Simulation summary

| compound | case | theory | remark | result |
|---|---|---|---|---|
| amorphous InGaZnO_x (In/Ga/Zn molar ratio 5/1/3) | In atom (bonded to 5 O; 3.66 Å from the defect) at an O vacancy holding two H (charge +2; as one H on metal and a hydroxyl; the missing O was bonded to 2 In and 2 Zn; nearest metals In at 1.9 Å, Zn at 2.1 Å, Zn at 2.2 Å, In at 2.6 Å and Zn at 3.7 Å) | LAK on r2SCAN geometries | such values missed their lab check, which had only other elements; a learned potential made the glass | ¹¹⁵In NMR quadrupolar coupling parameter C_Q -143 MHz |
| amorphous In-Ga mixed oxide with a molar In-to-Ga ratio of 2:1 | In atom (neighbours O at 2.03, 2.04, 2.08, 2.25 and 2.27 Å; nearest metal In at 3.14 Å; 2.27 Å from the defect) at an O vacancy (charge +2; the missing O was bonded to 4 In; nearest metals In at 2.3 Å, In at 2.3 Å, In at 2.5 Å, In at 2.7 Å and Ga at 3.8 Å) | LAK on r2SCAN geometries | such values missed their lab check, which had only other elements; a learned potential made the glass | ¹¹⁵In NMR quadrupolar coupling parameter C_Q -339 MHz; quadrupolar asymmetry parameter ηQ 0.38 |
| amorphous In-Zn oxide (In:Zn = 2:1) | In atom (bonded to 5 O; to 6 O without the defect; 3.81 Å from the defect) at an O vacancy holding one H (charge +1; as H on metal; the missing O was bonded to 2 In and 2 Zn; nearest metals Zn at 1.8 Å, Zn at 2.0 Å, In at 2.1 Å, In at 3.0 Å and In at 3.7 Å) | HSE06 on r2SCAN geometries | such values missed their lab check, which had only other elements; a learned potential made the glass; includes a lasting rearrangement of the glass | ¹¹⁵In NMR quadrupolar coupling parameter C_Q -211 MHz |
| amorphous In-Ga-Zn oxide (In:Ga:Zn = 4:1:1) | In atom (bonded to 5 O at 2.00 to 2.29 Å), defect-free, quenched sample 6 | LAK on r2SCAN geometries | such values missed their lab check, which had only other elements; a learned potential made the glass | ¹¹⁵In NMR quadrupolar coupling parameter C_Q -350 MHz |
| amorphous InGaZnO_x (In/Ga/Zn molar ratio 2/3/1) | In atom (bonded to 5 O; 3.37 Å from the defect) at interstitial H (charge -1; as H on metal; nearest metals Ga at 1.7 Å, In at 1.9 Å, Ga at 2.8 Å, Ga at 3.0 Å and Ga at 3.0 Å) | DFT (r2SCAN) | such values missed their lab check, which had only other elements; a learned potential made the glass; usually not the lowest form at this charge | ¹¹⁵In NMR quadrupolar coupling parameter C_Q 320 MHz; quadrupolar asymmetry parameter ηQ 0.28 |
| amorphous In-Zn mixed oxide with a molar In-to-Zn ratio of 1:2 | In atom (bonded to 6 O; 2.81 Å from the defect) at interstitial H (charge -1; as H on metal; nearest metals Zn at 1.7 Å, Zn at 2.0 Å, In at 2.0 Å, In at 2.8 Å and Zn at 3.3 Å) | DFT (r2SCAN) | such values missed their lab check, which had only other elements; a learned potential made the glass; it may ionize in a larger cell; usually not the lowest form at this charge | ¹¹⁵In NMR quadrupolar coupling parameter C_Q -99 MHz; quadrupolar asymmetry parameter ηQ 0.55 |
| In2O3 in the amorphous phase | In atom (bonded to 6 O at 2.09 to 2.51 Å), defect-free quenched configuration #7 | LAK on r2SCAN geometries | such values missed their lab check, which had only other elements; a learned potential made the glass | ¹¹⁵In NMR quadrupolar coupling parameter C_Q 281 MHz |